Simulation summary

Ba2MgTe2F2 in P-4m2, No. 115 / SevenNet-0 (machine-learned potential) / C44: 17.50 GPa / ν (Hill average): 0.316 / speed of sound (longitudinal, polycrystalline): 3.489 km/s / vt (polycrystal): 1.810 km/s / θD from elastic constants: 196.5 K
Ti-Pt-Cu compound TiPtCu in P-6m2, No. 187 / PET-OMAD-S (machine-learned potential) / C44: 21.79 GPa / ν (Hill average): 0.391 / speed of sound (longitudinal, polycrystalline): 4.512 km/s / vt (polycrystal): 1.907 km/s / θD from elastic constants: 265.4 K
chalcopyrite copper gallium sulfide / PBEsol / C44: 52.40 GPa / max. Γ phonon freq. (computed cell): 355.1 cm-1 / ν (Hill average): 0.310 / speed of sound (longitudinal, polycrystalline): 5.550 km/s / vt (polycrystal): 2.912 km/s / θD from elastic constants: 368.0 K [measured: Debye temperature = 356 K (single crystal)]
Cu-Ag compound Cu3Ag in P-6m2, No. 187 / EAM (force field) / C44: 21.43 GPa / ν (Hill average): 0.405 / speed of sound (longitudinal, polycrystalline): 4.000 km/s / vt (polycrystal): 1.597 km/s / θD from elastic constants: 225.7 K
zirconium rhodium phosphide ZrRhP in F-43m, No. 216 / BLYP / C44: 66.20 GPa / ν (Hill average): 0.339 / speed of sound (longitudinal, polycrystalline): 5.684 km/s / vt (polycrystal): 2.803 km/s / θD from elastic constants: 351.8 K
scandium palladium arsenide ScPdAs in F-43m, No. 216 / PBEsol / C44: 60.53 GPa / ν (Hill average): 0.339 / speed of sound (longitudinal, polycrystalline): 5.146 km/s / vt (polycrystal): 2.542 km/s / θD from elastic constants: 321.1 K
Ni-Cu-Sn compound Ni2CuSn in I4/mmm, No. 139 / PET-OMat-S (machine-learned potential) / C44: 78.95 GPa / ν (Hill average): 0.361 / speed of sound (longitudinal, polycrystalline): 4.740 km/s / vt (polycrystal): 2.212 km/s / θD from elastic constants: 313.2 K
Ca2LaCu in P4mm / PET-OMat-S (machine-learned potential) / C44: 15.05 GPa / ν (Hill average): 0.281 / speed of sound (longitudinal, polycrystalline): 3.430 km/s / vt (polycrystal): 1.892 km/s / θD from elastic constants: 197.2 K
Pd-Au-Zn compound Pd2AuZn3 in P4/mmm, No. 123 / PET-OMAD-S (machine-learned potential) / C44: 67.95 GPa / ν (Hill average): 0.370 / speed of sound (longitudinal, polycrystalline): 4.128 km/s / vt (polycrystal): 1.876 km/s / θD from elastic constants: 259.8 K
Ir-Ag-Cu compound IrAgCu6 in P4/mmm, No. 123 / PET-MAD-S 1.6 (machine-learned potential) / C44: 88.01 GPa / ν (Hill average): 0.325 / speed of sound (longitudinal, polycrystalline): 4.518 km/s / vt (polycrystal): 2.303 km/s / θD from elastic constants: 330.2 K
ScTlSSe in P-6m2, No. 187 / SevenNet-l3i5 (machine-learned potential) / C44: 16.99 GPa / ν (Hill average): 0.295 / speed of sound (longitudinal, polycrystalline): 3.448 km/s / vt (polycrystal): 1.859 km/s / θD from elastic constants: 211.1 K
Fe-Ru-In compound Fe2RuIn3 in P4/mmm, No. 123 / SevenNet-l3i5 (machine-learned potential) / C44: 43.04 GPa / ν (Hill average): 0.381 / speed of sound (longitudinal, polycrystalline): 4.030 km/s / vt (polycrystal): 1.768 km/s / θD from elastic constants: 233.2 K
Mg-Zr-Ir-Ga compound MgZrIrGa in F-43m, No. 216 / PBEsol / C44: 99.69 GPa / ν (Hill average): 0.344
Pb4CdTeSe4 in I4/m, No. 87 / GFN1-xTB (tight binding) / C44: 13.70 GPa / max. Γ phonon freq. (computed cell): 179.4 cm-1 / ν (Hill average): 0.287 / speed of sound (longitudinal, polycrystalline): 3.254 km/s / vt (polycrystal): 1.779 km/s / θD from elastic constants: 197.3 K
Ba-Li-Mg compound BaLiMg2 in P4/mmm, No. 123 / HSE06 / C44: 10.92 GPa
Sr-Ga compound SrGa5 in P6/mmm, No. 191 / MACE-MPA-0 (machine-learned potential) / C44: 4.91 GPa / ν (Hill average): 0.378 / speed of sound (longitudinal, polycrystalline): 3.077 km/s / vt (polycrystal): 1.362 km/s / θD from elastic constants: 163.7 K
barium tantalum fluoride BaTa2F6 in P-31m, No. 162 / SevenNet-l3i5 (machine-learned potential) / C44: 21.62 GPa / ν (Hill average): 0.371 / speed of sound (longitudinal, polycrystalline): 4.271 km/s / vt (polycrystal): 1.933 km/s / θD from elastic constants: 256.5 K
BaYNO in P4/mmm, No. 123 / PBEsol / C44: 56.74 GPa / ν (Hill average): 0.251 / speed of sound (longitudinal, polycrystalline): 5.694 km/s / vt (polycrystal): 3.282 km/s / θD from elastic constants: 417.0 K
LiBaAlBi2 in I-4m2 / PET-OMat-S (machine-learned potential) / C44: 10.16 GPa / ν (Hill average): 0.323 / speed of sound (longitudinal, polycrystalline): 2.752 km/s / vt (polycrystal): 1.408 km/s / θD from elastic constants: 150.1 K
magnesium cadmium oxide MgCd4O5 in I-4, No. 82 / MACE-MPA-0 (machine-learned potential) / C44: 37.10 GPa / ν (Hill average): 0.390 / speed of sound (longitudinal, polycrystalline): 4.685 km/s / vt (polycrystal): 1.990 km/s / θD from elastic constants: 266.3 K
TiPd6In in P4/mmm / PET-OMat-S (machine-learned potential) / C44: 79.27 GPa / ν (Hill average): 0.328 / speed of sound (longitudinal, polycrystalline): 4.708 km/s / vt (polycrystal): 2.382 km/s / θD from elastic constants: 317.1 K
Ba3VSe5 in I4/mcm / PBEsol / C44: 28.82 GPa / maximum site-projected spin moment: 0.893 Bohr magnetons / ν (Hill average): 0.268 / speed of sound (longitudinal, polycrystalline): 3.451 km/s / vt (polycrystal): 1.942 km/s / θD from elastic constants: 209.6 K
ZrRuAuZn in I-4m2 / MACE-MPA-0 (machine-learned potential) / C44: 53.19 GPa / ν (Hill average): 0.371 / speed of sound (longitudinal, polycrystalline): 4.507 km/s / vt (polycrystal): 2.043 km/s / θD from elastic constants: 268.1 K
ZrAl2Mn3 in P4/mmm / PET-OMat-S (machine-learned potential) (remark: doubtful: it relaxed to a cell whose proportions differ from the given one's by over 8%) / C44: 66.77 GPa / ν (Hill average): 0.350